1. hexagonal Li₂Pt (P6/mmm), (112̄0)-oriented surface, 12.5 Å thick: DFT (PBE) (remark: doubtful: it includes the strain energy of another functional's geometry) surface energy σ 0.86 J/m2
2. tetragonal TiGeO₄ (I4₁/a), V_Ge× center, supercell of 24 atoms: HSE06 hybrid DFT (remark: doubtful) computed largest spacing between adjacent energy levels near the Fermi level 1.596 eV